Calculated properties

We ran optPBE-vdW on a neutral missing Ti atom in TiPt₆Sn (space group P4/mmm) (32-atom cell, from the pure elements) (remark: doubtful: it includes the strain energy of another functional's geometry) and found that its E_form is 3.4 eV. When CuNiO₂ (space group C2/m) is calculated with HSE12s (remark: doubtful), the computed VBM–CBM gap is 3.8 eV. As measured, CuNiO2 (phase not stated) has a band gap of 2.4 eV (sol-gel film, grain size 115 nm). We ran hybrid DFT (HSE06) on RaCd₂Sb₂ (space group P3̄m1) and found that its lattice constant a is 4.845 angstrom, its cell parameter along the c axis is 8.356 angstrom, its theoretical density is 6.786 g/cc, its average distance from each atom to its closest neighbor is 3.055 angstrom and its closest atom–atom distance is 2.920 angstrom. When a neutral As-on-Pd antisite (10-fold site) in Ca₂Pd₆As₃ (space group P31m) (33-atom cell, from the pure elements) is calculated with TM (remark: doubtful: it includes the strain energy of another functional's geometry), the E_form is 0.3 eV. We ran DFT-PBEsol on the (110) surface of Y2Nb2C3 (space group C2/m) (9.7 Å film) and found that its electron work function is 2.5 eV. When LiH₃Si₂O₆ (space group Fdd2) is calculated with DFT (r2SCAN) (remark: doubtful: a label or description may not fit the structure that was computed), the mean Li–neighbor distance (5 nearest neighbors) is 2.172 angstrom. When GaAl5 (space group P-3m1) is calculated with DFT-PBEsol, the cell volume per atom is 16 Å³ per atom. When BaSr₂AlO (space group P4/mmm) is calculated with MACE-MPA-0 (machine-learned potential), the B0 is 38 GPa. We ran DFT (r2SCAN) on Cu₈Te₃SeS₄ (space group P1) and found that its formation energy is -0.1 eV/atom. When Sc₂TiGa₉ (space group P4/mmm) is calculated with rev-vdW-DF2, the DOS within ~0.4 eV of EF is 0.407 states/eV per atom. When Ta3NbIr2Al6 (space group P3m1) is calculated with PBEsol+DMFT, the largest long-lived d-shell local moment in the paramagnetic state is 0.120 μB, the largest instantaneous d-shell magnetic moment is 1.740 μB and the m*/m_band is 1.020. We ran DFT-PBEsol on the WRu₆Al₅(010) surface (space group Cmmm) (19.0 Å film) and found that its DOS within ~0.2 eV of EF is 0.618 states/eV per atom. We ran WC on Cl on the O site in Ba₂RuInO₆ (space group Fm3̄m) (1 in 18) (remark: not the ground state; doubtful: it includes the strain energy of another functional's geometry) and found that its substitutional energy is 2.1 eV. When the La₂ScAg(110) surface (space group P4mm) (10.0 Å film) is calculated with WC, the DOS within ~0.2 eV of EF is 1.304 states/eV per atom. We ran DFT (LDA) on Cl on the B site in Ta₃B₂ (space group P4/mbm) (1 in 12) and found that its DOS within ~0.4 eV of EF is 0.269 states/eV per atom. We ran DFT-PBEsol on the MgCd₂Sn₂Se₅(112̄0) surface (space group R3m) (6.1 Å film) and found that its electron work function is 4.5 eV.